At the rVV10 level, Br6 In2 Pb1 [No. 146] shows a calculated smallest direct gap of 1.550 eV.